First-principles data

## Cl solute at the Σ9(114)[1-10] STGB in fcc Cu, areal solute density 1/1.08 nm⁻²
GGA-PBEsol results
remark: only its sign in r2SCAN was checked against measurements
Rice-Wang change in the work of separation per solute atom (negative if embrittling) (solute at its most stable site on either fracture surface): -3.32 eV

## one C atom on defective freestanding ML 1H-WS2 (single S vacancy in the top plane), at the top of the permeation barrier
r2SCAN+rVV10 results
remark: bonds of the sheet break open
deformation energy of the sheet: 3.93 eV
net spin moment: 0.00 μB

## hydroxylated monoclinic HfO2(001) with a bridging OH coverage of 7.6 per nm², etch step *Hf + *OH + HF(g) → *Hf-F + H2O(g) (HF turning OH into H2O), 1.06 nm^2 surface supercell
r2SCAN+rVV10 results
length of the new Hf-F bond in the product: 2.18 Å

## CH2* + O* -> CH* + OH* on Rh (211)
rev-vdW-DF2 results
remark: not checked against measurements
reaction energy (each species adsorbed separately): -0.66 eV

## Zn-Ti co-doped wurtzite GaN with 16.7% Zn and 16.7% Ti on the cation sites, (0001) film, εxx = εyy = 0%, single SQS cell (Ga32Zn8Ti8N48)
GGA-PBEsol results
remark: not checked against measurements
lattice constant a: 3.211 Å
lattice constant c: 5.187 Å

## hydrogen-passivated silicon (001) 2×1 surface at +3.0% strain parallel to the surface, neutral Sn atom on Si's site, periodic surface cell, 2.51 nm²
rev-vdW-DF2//r2SCAN+rVV10 results
remark: r2SCAN+rVV10 missed its lab check
segregation energy from the ninth atomic layer to the sixth atomic layer (negative if favourable): -0.01 eV

## wurtzite GaN (0001) slab model (space group P63mc, 4 cation layers, no substrate), 2×2 slab, F⁻ on the positive side and H⁺ on the negative side, each at a coverage of 3 per 35 Å²
r2SCAN on r2SCAN+rVV10 geometries results
remark: not checked against measurements
surface energy (mean of both faces, relative to the crystal and free HF at 0 K): 0.10 J/m²
energy relative to the bulk wurtzite (P63mc) phase and free HF at 0 K: 28.2 meV per cation

## amorphous-phase Al2O3, θ(F) = 7.2 nm⁻², reaction Al* + F* + Ga(NMe2)3(g) → Al(NMe2)* + GaF(NMe2)2(g) at a top Al atom (originally bonded to 2 O and 2 F), 1.11 nm^2 surface supercell
RPBE//r2SCAN+rVV10 results
remark: not checked against measurements; one patch of a glass that a learned potential made; the surface is metastable, as it has a lower form
reaction energy of the ligand's uptake: 0.38 eV

## low-density non-crystalline InGaZnO4 (mass density 5.24 g/cm³), O atom (bonded to 1 In and 2 Ga; 2.70 Å from the defect) at an O vacancy holding one H (charge -1; as H on metal; the missing O was bonded to 1 In, 1 Ga and 1 Zn; nearest metals Zn at 1.6 Å, Ga at 2.1 Å, In at 2.7 Å, In at 3.6 Å and In at 3.7 Å)
LAK on r2SCAN geometries results
remark: such values missed their lab check; a learned potential made the glass; metals trap two of the electrons, and in HSE06 such forms are almost never as stable as charge +1; includes a lasting rearrangement of the glass
quadrupole coupling C_Q of ¹⁷O: 5.45 MHz

## breakdown of Mo(CH2CHCH2)3(CH2CHCH) already adsorbed on molybdenum (110) into Mo(CH2CHCH2)3* and CH2CHCH*
optB88-vdW//rev-vdW-DF2 results
remark: this method puts whole depositions too far uphill
reaction energy (each species adsorbed separately): -0.35 eV

## CH2C(C)CH* dissociation to CH2C(C)C* + H* at the (10-15) surface of ruthenium
rev-vdW-DF2 results
remark: this method missed its lab check
activation barrier from the adsorbed reactant: 0.54 eV

## layered hexagonal GaN (layers constrained to be planar) with 33.3% of the cations replaced by Sc atoms that fill adjacent basal planes one after another, Ga32Sc16N48 supercell, zero stress
r²SCAN results
lattice constant a: 3.491 Å
lattice constant c: 4.461 Å